Computed values

formula, space group, case, theory, remark, result
alpha′-Ag3In, -, "(111) face, 7.3 Å slab", PW91, doubtful, density of states N(E) averaged over approximately E_F ± 0.2 eV 0.546 states/eV per atom
Si2CGe, "P-4m2, tetragonal", "(100) face, 8.7 Å slab", DFT-r2SCAN, -, density of states N(E) averaged over approximately E_F ± 0.2 eV 0.184 states/eV per atom
MoAsI, "R3m, rhombohedral", -, PBE+D3(BJ), -, density of states N(E) averaged over approximately E_F ± 0.2 eV 0.240 states/eV per atom; mean magnitude of the group velocity on the Fermi surface 3.524 10⁵ m/s
PtPdSi2 (platinum palladium silicide), "P2_1/m, monoclinic", -, DFT-PBE, -, density of states N(E) averaged over approximately E_F ± 0.2 eV 0.252 states/eV per atom
MoCo2B4 (molybdenum cobalt boride), -, "thin film exposing the (001) face, film thickness ~12 Å", DFT (LDA), -, density of states N(E) averaged over approximately E_F ± 0.2 eV 0.401 states/eV per atom
HfMoAs2 (hafnium molybdenum arsenide), "Imm2, orthorhombic", "(010) face, 7.1 Å slab", DFT-r2SCAN, -, density of states N(E) averaged over approximately E_F ± 0.2 eV 0.645 states/eV per atom
ordered Ta0.5Nb0.5, "Cmmm, orthorhombic", "(010) face, 18.5 Å slab", optB88-vdW, -, density of states N(E) averaged over approximately E_F ± 0.2 eV 1.343 states/eV per atom
intermetallic Co2AlBi, "P2_1, monoclinic", "(001) face, 10.0 Å slab", DFT-PBE, -, density of states N(E) averaged over approximately E_F ± 0.2 eV 1.713 states/eV per atom
intermetallic PtCu2Al2, -, "thin film exposing the (001) face, ~13 Å thick ({110} of the parent tetragonal lattice), outermost Cu replaced by Ni", PBE+rVV10L, -, density of states N(E) averaged over approximately E_F ± 0.2 eV 0.316 states/eV per atom
SnHfGe2 (tin hafnium germanide), "R3m, rhombohedral", "(11-20) face, 8.7 Å slab", DFT-PBE, "doubtful: the cells may differ in a second way, such as a distortion that only some of them made, so their differences needn't come from the stated change", density of states N(E) averaged over approximately E_F ± 0.2 eV 0.589 states/eV per atom
Al2Cu, P2/m, "(001) surface, 6.5 Å film", DFT (LDA), -, density of states N(E) averaged over approximately E_F ± 0.2 eV 0.400 states/eV per atom
MoN, P63/mmc, -, BLYP, -, density of states N(E) averaged over approximately E_F ± 0.2 eV 0.383 states/eV per atom